DFT results

According to PBEsol ΔSCF on r2SCAN+rVV10 geometries, a C atom (in C2H8GaHfO3; bonded to 3 H and Ga; one of 2 alike) of the adsorbed product of the step Hf-O-H* + GaMe3 → Hf-O-GaMe2* + CH4 (earlier: HfCl4 binds at O-H and loses Cl as HCl, then H2O replaces the grafted group's Cl with OH, releasing HCl (three times)) on α-cristobalite SiO2(101) with 4.9 single silanols per nm² (coverage 0.61 per nm²) (remark: its lab check passed, but had no case like this; the product may have lower forms) has a C 1s core-electron binding energy (CEBE) from the adsorbate-free substrate's vacuum level on a scale anchored to one measured line of 289.31 eV.
According to PBEsol ΔSCF on r2SCAN+rVV10 geometries, a C atom (bonded to 3 H and C) of intact adsorbed BuOH on bare TiN (100) substrate (adsorption density 0.86 nm⁻²) (remark: its lab check passed, but had no case like this; the hole is probably overscreened in this small cell) has a C 1s binding energy (referenced to the Fermi level, calibrated to one measured line) of 286.06 eV.
At the PBEsol ΔSCF on r2SCAN+rVV10 geometries level, a C atom (in CH3Al; bonded to 3 H and Al) of reacted AlHMe2 (split into CH3Al (on Mo), H (on Mo) and CH3 (on Mo)) on pristine Mo(110) (adsorption density 0.89 nm⁻²) (remark: its lab check passed, but had no case like this; other products may be lower; a charge-transfer final state, so the main line may lie higher) shows a C 1s binding energy (referenced to the Fermi level, calibrated to one measured line) of 283.41 eV.
At the r2SCAN ΔSCF on r2SCAN+rVV10 geometries level, a C atom (in C2CoNO3; bonded to O and Co; one of 2 alike) of reacted Co(CO)3(NO) (split into C2CoNO3 (on Co and Si) and CO (on Co)) on bare CoSi2(111), ending in a Si-Co-Si trilayer (coverage 0.91 per nm²) (remark: its lab check passed, but had no case like this; other products may be lower) shows a C 1s binding energy (referenced to the Fermi level, calibrated to one measured line) of 286.39 eV.
At the RPBE ΔSCF on r2SCAN+rVV10 geometries level, a C atom (bonded to 3 H and N) of intact adsorbed MeNH2 on bare NiAl (110) substrate (adsorption density 1.08 nm⁻²) (remark: its lab check passed, but had no case like this) shows a C 1s binding energy (referenced to the Fermi level, calibrated to one measured line) of 286.24 eV.
According to r2SCAN ΔSCF on r2SCAN+rVV10 geometries, a C atom (bonded to 2 H, C and Al; C-C 1.54 Å, C-Al 2.02 Å) of intact adsorbed AlEt3 on amorphous Al<sub>2</sub>O<sub>3</sub> with 7.2 OH groups/nm² (adsorption density 0.90 nm⁻²) (remark: its lab check passed, but had no case like this; one small patch, and a learned potential made the glass; the surface is metastable, as it has a lower form) has a C 1s core-electron binding energy (CEBE) from the adsorbate-free substrate's vacuum level on a scale anchored to one measured line of 288.11 eV.
According to RPBE ΔSCF on r2SCAN+rVV10 geometries, a C atom (in C2H5; bonded to 3 H and C) of reacted AlEt3 (split into C4H10Al (on Ir and O) and C2H5 (on O)) on (2×2) phase of fcc-site O on Ir(111) at 1/4 ML coverage (adsorption density 0.98 nm⁻²) (remark: its lab check passed, but had no case like this; other products may be lower) has a C 1s binding energy (referenced to the Fermi level, calibrated to one measured line) of 284.13 eV.
According to HSE06 ΔSCF on r2SCAN+rVV10 geometries, a C atom (in C2H7N, which has no bond to the surface; bonded to 3 H and N; one of 2 alike) of reacted Zr(NMe2)4 (split into C6H18N3Zr (on Hf and O) and C2H7N (with H from the slab, with no bond to the surface)) on (-111)-oriented monoclinic HfO<sub>2</sub> after surface hydroxylation (2.3 × 10¹⁴ terminal and 2.3 × 10¹⁴ bridging OH groups/cm²) (adsorption density 0.76 nm⁻²) (remark: its lab check passed, but had no case like this; other products may be lower) has a C 1s core-electron binding energy (CEBE) from the adsorbate-free substrate's vacuum level on a scale anchored to one measured line of 290.78 eV.
At the PBEsol ΔSCF on r2SCAN+rVV10 geometries level, a C atom (bonded to 2 H, and to 3 Cu of the surface) of intact adsorbed CH2 on pristine Cu(111) (adsorption density 1.14 nm⁻²) shows a C 1s binding energy (referenced to the Fermi level, calibrated to one measured line) of 282.86 eV.
At the PBEsol ΔSCF on r2SCAN+rVV10 geometries level, a C atom (in CH3; bonded to 3 H, and to Ga of the surface) of reacted GaMe3 (split into C2H6Ga (on O) and CH3 (on Ga)) on amorphous InGaZnO<sub>4</sub> with 6.9 OH groups/nm² (adsorption density 0.86 nm⁻²) (remark: its lab check passed, but had no case like this; one small patch, and a learned potential made the glass; the surface is metastable, as it has a lower form; other products may be lower) shows a C 1s core-electron binding energy (CEBE) from the adsorbate-free substrate's vacuum level on a scale anchored to one measured line of 288.42 eV.
At the r2SCAN ΔSCF on r2SCAN+rVV10 geometries level, a C atom (in C4H4S; bonded to H and C, and to 3 Ru of the surface) of reacted thiophene (rearranged) on bare Ru(0001) (coverage 0.99 per nm²) (remark: its lab check passed, but had no case like this; other products may be lower) shows a C 1s binding energy (referenced to the Fermi level, calibrated to one measured line) of 284.12 eV.
According to r2SCAN ΔSCF on r2SCAN+rVV10 geometries, a C atom (in C9H24HfN3; bonded to 3 H and C; one of 3 alike) of the adsorbed product of the step O-H* + Hf(NEtMe)4 → O-Hf(NEtMe)3* + HNEtMe on hydroxylated bixbyite In2O3(111), with 3.4 bridging OH per nm² (coverage 0.56 per nm²) (remark: its lab check passed, but had no case like this; the product may have lower forms) has a C 1s core-electron binding energy (CEBE) from the adsorbate-free substrate's vacuum level on a scale anchored to one measured line of 288.70 eV.